DFT results

Calculations on CoAgS2 (R-3m, #166) with r2SCAN yield an average QTAIM atomic volume of Ag of 22.4 Å3, an average QTAIM atomic volume of Co of 9.0 Å3 and an average QTAIM atomic volume of S of 18.6 Å3. Calculations on GaIrNb14 (Cmmm, #65) with r2SCAN yield an average QTAIM atomic volume of Nb of 17.2 Å3, an average QTAIM atomic volume of Ir of 22.9 Å3 and an average QTAIM atomic volume of Ga of 17.4 Å3.